First-principles data

Task: estimate the HISS result for CsCl-type PdAl (+1% [111] uniaxial strain, lateral dimensions fixed).
Answer: theoretical band gap 0.00 eV

Task: estimate the TASK result for cinnabar-type mercury(II) selenide in P3221.
Answer: theoretical smallest direct gap 1.474 eV
When HgSe (F-43m) is measured, the band gap is 0.0 eV (zero-gap material).